Q: What does PET-OMat-S (machine-learned potential) give for hexagonal NaGeSb (#186)?
A: The ΔH$_f$ is -0.19 eV/atom.

Task: estimate the GGA-PBEsol result for Ti4Cu2AlPt3 (Amm2).
Answer: ΔH$_f$ -0.62 eV/atom

Q: What does MS-PBEl give for tetragonal YNiAl$_5$ (#123)?
A: The ΔH$_f$ is -0.45 eV/atom.

Q: What does PET-OMat-S+D3(BJ) (machine-learned potential) give for antimonselite (antimony triselenide)?
A: The ΔH$_f$ is -0.27 eV/atom.
In experiments on it, the formation enthalpy is -30.5 kcal/mol (298 K, high-temperature calorimetry).

Task: estimate the GGA-PBEsol result for HfCoNi3Ga3 (I212121).
Answer: ΔH$_f$ -0.46 eV/atom

Task: estimate the rMS-RPBEl result for Ta₂Hf₂S₃Se₅ (Pm, #6) (remark: doubtful: it includes the strain energy of another functional's geometry).
Answer: ΔH$_f$ -1.03 eV/atom

Task: estimate the vdW-DF2 result for tetragonal Ti$_2$Co$_2$Cu (#127) (remark: doubtful: it includes the strain energy of another functional's geometry).
Answer: ΔH$_f$ -0.21 eV/atom

Q: What does HSE give for tetragonal W$_5$Mo (#123) (remark: doubtful: it includes the strain energy of another functional's geometry)?
A: The ΔH$_f$ is 0.00 eV/atom.

Task: estimate the GAM result for Zr3C (R-3m) (remark: doubtful: it includes the strain energy of another functional's geometry).
Answer: ΔH$_f$ -0.13 eV/atom

Task: estimate the HSE06+D3(BJ) result for Nb8SeS3 (I4mm).
Answer: ΔH$_f$ -0.83 eV/atom

Task: estimate the r²SCAN result for tetragonal VMnGa (#107).
Answer: ΔH$_f$ -0.12 eV/atom

Q: What does SevenNet-l3i5+D3(BJ) (machine-learned potential) give for monoclinic SnPt$_2$O$_6$ (#12)?
A: The ΔH$_f$ is -0.80 eV/atom.